Calculated properties

NiCp2 adsorbed on bare RuAl(110), intact molecule, surface coverage 1.00 nm^-2
functional: vdW-DF2
remark: partly dissociated, with a bond stretched by over 18%
closest bonding distance of adsorbate Ni to surface Ru: 2.49 Å

NiCp2 adsorbed on bare Ru(0001), intact molecule, surface coverage 0.99 nm^-2
functional: vdW-DF2
remark: partly dissociated, with a bond stretched by over 18%
closest bonding distance of adsorbate Ni to surface Ru: 2.43 Å